Simulation summary

Crystal, Space group, System, Theory, Result
VAu, No. 129, -, r2SCAN meta-GGA, N(E) within ~0.2 eV of EF 0.596 states/eV per atom; avg. Fermi velocity vF 3.930 10⁵ m/s; spin polarization around the Fermi energy 28.04 %; largest on-site spin moment 0.834 μ_B
SnGeSi6, No. 156, -, DFT (PBEsol), N(E) within ~0.2 eV of EF 0.103 states/eV per atom
Mo4WRu3, No. 123, -, mBEEF, N(E) within ~0.2 eV of EF 1.145 states/eV per atom
dicobalt carbide, No. 58, -1.5% biaxial strain in the (001) plane, DFT (PBEsol), N(E) within ~0.2 eV of EF 0.888 states/eV per atom; energy relative to the unstrained structure 5.784 meV atom⁻¹; mean biaxial stress (tension positive) -7.223 GPa
CuZn2Si, No. 25, on the lattice of CuZn2Al, DFT (PBEsol), N(E) within ~0.2 eV of EF 0.343 states/eV per atom; isotropically averaged Drude plasma energy 8.403 eV; direction-averaged ρλ 7.679 10⁻¹⁶ Ω m²
HfZrAu2, No. 47, -, HISS, N(E) within ~0.2 eV of EF 0.784 states/eV per atom; avg. Fermi velocity vF 5.549 10⁵ m/s
LuZrTi2P2, No. 107, -, optB88-vdW, N(E) within ~0.2 eV of EF 0.742 states/eV per atom
NiIr2, No. 164, on the lattice of RuIr2, PBEsol+SOC, N(E) within ~0.2 eV of EF 1.422 states/eV per atom; largest on-site spin moment 0.359 μ_B; maximum absolute local orbital moment 0.045 μ_B